First-principles data

formula	case	functional	remark	result
a-SiO$_{2}$ surface, OH coverage 4.1 nm⁻²	etch step (*O)SiF3 + CF2(g) → SiF3-CF2-*O (CF2 inserting into the Si-O back bond; once the site has reacted with 2 HF), at a site where one Si atom starts bonded to F at 1.56, F at 1.57, F at 1.57, O at 1.60 Å, 1.45 nm² cell	r²SCAN+rVV10	one patch of a glass that a learned potential made; one site of one small amorphous model; the surface is metastable, as it has a lower form	Bader atomic charge of the reacting silicon atom in the transition-state structure 3.35 e; Bader atomic charge of the reacting oxygen atom in the transition-state structure -1.41 e; Bader atomic charge of the reacting carbon atom in the transition-state structure 1.13 e
amorphous Si$_{3}$N$_{4}$ with 4.3 NH$_{2}$ and 4.3 NH per 100 Å² of surface	reaction butanal → C4H8O* (in which the surface's Si-N bond parts), 1.16 nm² cell	r²SCAN+rVV10	one patch of a glass that a learned potential made; the slab has a lower form	QTAIM charge of the reacting Si atom at the transition state 3.17 e; QTAIM charge of the reacting N atom at the transition state -1.68 e; QTAIM charge of the reacting C atom at the transition state 0.98 e; QTAIM charge of the reacting O atom at the transition state -1.27 e